{"compound": "trigonal Mg2PbCl6", "space_group": "P-31m", "method": "LDA", "calculated smallest direct gap [eV]": 3.963}
{"compound": "monoclinic Au2InSeS2", "space_group": "Cc", "system": "in the unit cell of Cu2InSeS2", "method": "r2SCAN", "average distance from each atom to its closest neighbor [Å]": 2.363, "Au-site bond length averaged over the 4 nearest neighbours [Å]": 2.552}
{"compound": "rhombohedral Cr2CdC", "space_group": "R3m", "system": "in the unit cell of Cr2AlC", "method": "rMS-RPBEl", "density of states within about 0.2 eV of the Fermi energy [states/eV per atom]": 0.922, "average Fermi velocity [10⁵ m/s]": 2.338}
{"compound": "Zr3Pd2Si4", "space_group": "C2/m", "method": "PBEsol", "ΔE_f [eV atom⁻¹]": -0.9}